DFT results

## excess Rh atom in non-crystalline TiSi2O6, for q = 0, averaged over cells with only the lowest-energy site of each counted
HSE06 on r2SCAN geometries results
remark: not checked against measurements; a learned potential made the glass
solution energy referenced to the isolated Rh atom: -2.04 eV

## excess Co atom in non-crystalline Sc2O3, for q = 0, averaged over cells with only the lowest-energy site of each counted
r2SCAN+rVV10 on r2SCAN geometries results
remark: not checked against measurements; a learned potential made the glass
solution energy with bulk cobalt as the reference state: 2.11 eV
solution energy referenced to the isolated Co atom: -2.78 eV

## rhodium silicide (#62), scandium-on-silicon substitution (Sc_Si)
optB86b-vdW on r2SCAN geometries results
remark: not checked against measurements
Sc impurity formation energy, referenced to bulk Sc and bulk Si: 0.75 eV

## MoN (Pnma), C trapped at a vacancy of Mo, C next to 1 N, host N displaced off the lattice sites, including the vacancy's formation, C taken from diamond, removed Mo referred to the pure element
RPBE on rescaled r2SCAN geometries results
remark: not checked against measurements; the defect's cell may have distorted, which slightly raises its energy
dissolution energy neglecting zero-point vibrations: 3.15 eV

## excess Pt atom in non-crystalline Mo2C, initial guess: largest voids, structure relaxed, mean across sites
RPBE on r2SCAN geometries results
remark: not checked against measurements; a learned potential made the glass
solution energy with bulk platinum as the reference state: 0.75 eV

## tungsten mononitride (#221), germanium-on-nitrogen substitution (Ge_N), chemical potentials bounded by the elemental phases or spontaneous vacancy formation, competing compounds not considered
optB86b-vdW on r2SCAN geometries results
remark: not checked against measurements
heat of solution of bulk germanium at the W-rich limit: 3.85 eV
heat of solution of bulk germanium at the N-rich limit: 4.94 eV

## ruthenium(IV) oxide (#136), nitrogen at an interstitial site (N_i), most stable site: N substituting for O with the O atom pushed out, N with 1 O neighbours, O atoms relaxed off their lattice sites, relative to gaseous N2
RPBE on rescaled r2SCAN geometries results
remark: not checked against measurements; run without spin, though r2SCAN would give the crystal moments
dissolution energy neglecting zero-point vibrations: 4.15 eV
solution energy including r2SCAN zero-point energy: 4.18 eV

## added Ge atom in a-Si:H (H content 10 at.%), in charge state +2, E_F = (E_VBM + E_CBM)/2, averaged over the most favourable site per cell
r2SCAN+rVV10 on r2SCAN geometries results
remark: not checked against measurements; a learned potential made the glass; charge or spin leaves the guest in some cells
solution energy with bulk germanium as the reference state: 0.56 eV
solution energy referenced to the isolated Ge atom: -3.50 eV

## CoAl (Pm-3m), Br trapped at a vacancy of Al, Br next to 8 Co and 6 Al, including the vacancy's formation, Br taken from HBr with release of H2, removed Al referred to the pure element
DFT-r2SCAN results
remark: not checked against measurements; run without spin, though r2SCAN would give the crystal moments
dissolution energy neglecting zero-point vibrations: 6.72 eV
zero-point-corrected energy of solution ΔE_sol: 6.71 eV

## titanium monocarbide (#225), osmium-on-carbon substitution (Os_C)
RPBE on r2SCAN geometries results
remark: not checked against measurements
defect formation energy of dissolved Os, carbon chemical potential from diamond, Os from its bulk: 6.62 eV

## excess Bi atom in non-crystalline Ti37Al27C36, initial guess: largest voids, structure relaxed, mean across sites
PBEsol on r2SCAN geometries results
remark: not checked against measurements; a learned potential made the glass; an estimate, as the glass settled further at some sites
solution energy with bulk bismuth as the reference state: 1.79 eV

## NbN (P-6m2), Ag replacing N, element-rich limits at μi = μi(pure element) or where a vacancy formation energy reaches zero, other compounds neglected
PBEsol on r2SCAN geometries results
remark: not checked against measurements
heat of solution of bulk silver at the Nb-rich limit: 8.80 eV
heat of solution of bulk silver at the N-rich limit: 11.46 eV

## rhodium aluminide (#221), cobalt-on-aluminum substitution (Co_Al), chemical potentials bounded by the elemental phases or spontaneous vacancy formation, competing compounds not considered
DFT-r2SCAN results
remark: not checked against measurements
heat of solution of bulk cobalt at the Rh-rich limit: -0.15 eV
heat of solution of bulk cobalt at the Al-rich limit: 1.63 eV

## tungsten disilicide (#139), hafnium-on-silicon substitution (Hf_Si), chemical potentials bounded by the elemental phases or spontaneous vacancy formation, competing compounds not considered
PBEsol on r2SCAN geometries results
remark: not checked against measurements; may not be converged with the cell's size
heat of solution of bulk hafnium at the W-rich limit: 1.50 eV
heat of solution of bulk hafnium at the Si-rich limit: 2.17 eV

## vanadium disilicide (#180), boron at an interstitial site (B_i), B in its ground-state site, adjacent to 4 Si and 4 V, alpha-rhombohedral boron as the reference state
RPBE on rescaled r2SCAN geometries results
remark: not checked against measurements
dissolution energy neglecting zero-point vibrations: 1.31 eV

## ruthenium monosilicide (#221), osmium-on-silicon substitution (Os_Si)
DFT-r2SCAN results
remark: not checked against measurements; may not be converged with the cell's size
Os impurity formation energy, referenced to bulk Os and bulk Si: 3.95 eV

## tungsten carbide (#187), beryllium-on-tungsten substitution (Be_W), chemical potentials bounded by the elemental phases or spontaneous vacancy formation, competing compounds not considered
optB86b-vdW on r2SCAN geometries results
remark: not checked against measurements; may not be converged with the cell's size
heat of solution of bulk beryllium at the W-rich limit: 4.57 eV
heat of solution of bulk beryllium at the C-rich limit: 4.08 eV

## dimolybdenum carbide (#60), beryllium-on-carbon substitution (Be_C)
DFT-r2SCAN results
remark: not checked against measurements
defect formation energy of dissolved Be, carbon chemical potential from diamond, Be from its bulk: 1.95 eV

## interstitial Ir atom in borosilicate glass with a B:Si ratio of 4:15, in charge state -1, E_F = (E_VBM + E_CBM)/2, averaged over the most favourable site per cell
r2SCAN+rVV10 on r2SCAN geometries results
remark: not checked against measurements; the glass is a bond-switching model
solution energy with bulk iridium as the reference state: 6.03 eV
solution energy referenced to the isolated Ir atom: -1.54 eV

## excess Co atom in non-crystalline ZrSiO4, for q = 0, averaged over cells with only the lowest-energy site of each counted
DD-PBE0 on r2SCAN geometries results
remark: not checked against measurements; a learned potential made the glass; charge or spin leaves the guest in some cells
solution energy referenced to the isolated Co atom: -1.28 eV

## Ta4N5 (I4/m), Ru on Ta's site, rich limits set by the pure elements or spontaneous vacancies, ignoring other compounds
DFT-r2SCAN results
remark: not checked against measurements
heat of solution of bulk ruthenium at the Ta-rich limit: 3.74 eV
heat of solution of bulk ruthenium at the N-rich limit: 1.78 eV

## Ta2AlC (P63/mmc), Ni on Ta's site
DFT-r2SCAN results
remark: not checked against measurements
Ni impurity formation energy, referenced to bulk Ni and bulk Ta: 2.28 eV

## titanium monosilicide (#62), one Br atom captured by the Si monovacancy, 5 Ti and 2 Si around Br, counting Si vacancy formation relative to pure Si, Br supplied by HBr with loss of H2
DFT-r2SCAN results
remark: not checked against measurements
dissolution energy neglecting zero-point vibrations: 3.47 eV
zero-point-corrected energy of solution ΔE_sol: 3.48 eV

## amorphous As2Se3 network, one He atom, most stable site in a single supercell, center 3.1 Å from the nearest unperturbed host atom, shortest guest–host distance d(He–As) = 3.20 Å
r2SCAN+rVV10 results
remark: not checked against measurements; a learned potential made the glass
solution energy E_sol (gas-phase reference, negative = bound): 0.03 eV
vibrational zero-point contribution to the solution energy E_sol: 0.02 eV

## iridium monosilicide (#62), one I atom captured by the Ir monovacancy, I neighboring 6 Si and 4 Ir, vacancy creation included, reference states: I2(g) for added I, elemental iridium for removed Ir
PBEsol on rescaled r2SCAN geometries results
remark: not checked against measurements
dissolution energy neglecting zero-point vibrations: 5.06 eV
solution energy including r2SCAN zero-point energy: 5.08 eV

## titanium diboride (#191), one N atom captured by the B monovacancy, N coordinated by 3 B, vacancy formation energy included, N referenced to gas-phase N2 and removed B to elemental B
PBEsol on rescaled r2SCAN geometries results
remark: not checked against measurements
dissolution energy neglecting zero-point vibrations: 2.54 eV
solution energy including r2SCAN zero-point energy: 2.55 eV

## TiSi2 (Fddd), Ir on Si's site
DFT-r2SCAN results
remark: not checked against measurements
Ir impurity formation energy, referenced to bulk Ir and bulk Si: 0.88 eV

## an extra Si atom in amorphous TaC, relaxed from the largest voids, mean over sites
DFT-r2SCAN results
remark: not checked against measurements; a learned potential made the glass; the glass settled further at some sites; an estimate, as the glass settled further at some sites
solution energy with bulk silicon as the reference state: 0.35 eV

## zirconium disilicide (#63), bismuth-on-zirconium substitution (Bi_Zr), chemical potentials bounded by the elemental phases or spontaneous vacancy formation, competing compounds not considered
RPBE on r2SCAN geometries results
remark: not checked against measurements
heat of solution of bulk bismuth at the Zr-rich limit: 5.22 eV
heat of solution of bulk bismuth at the Si-rich limit: 3.56 eV

## excess Ta atom in non-crystalline Si3N4, in charge state +3, E_F = (E_VBM + E_CBM)/2, averaged over the most favourable site per cell
DFT-r2SCAN results
remark: not checked against measurements; a learned potential made the glass; the guest binds to a flaw of the glass in some cells
solution energy with bulk tantalum as the reference state: 3.23 eV
solution energy referenced to the isolated Ta atom: -4.68 eV

## IrO2 (P42/mnm), interstitial Mo
DFT-r2SCAN results
remark: not checked against measurements
E_sol(Mo) vs. bulk Mo: 2.06 eV

## excess Zr atom in non-crystalline Ru46W28N26, initial guess: largest voids, structure relaxed, mean across sites
PBEsol on r2SCAN geometries results
remark: not checked against measurements; a learned potential made the glass
solution energy with bulk zirconium as the reference state: -2.23 eV